First-principles data

With rev-vdW-DF2, we obtain for the reaction MoHCp(CO)3* + H* → MoCp(CO)3* + H2* on Mo(110) (remark: this method puts whole depositions too far uphill) a ΔE of reaction with adsorbates at infinite separation of -0.08 eV. With r²SCAN+rVV10//rev-vdW-DF2, we obtain for the dissociation of adsorbed CH3C(O)O into adsorbed CH2C(O)O and H on Ru(10-15) (remark: not checked against measurements) a ΔE of reaction with adsorbates at infinite separation of 0.06 eV.